DFT results

## hexagonal cadmium tantalum aluminum boride (Cd₂TaAlB₈) (P6/mmm, #191)
HSE06 results
N(E) within ~0.4 eV of EF: 0.134 states/eV per atom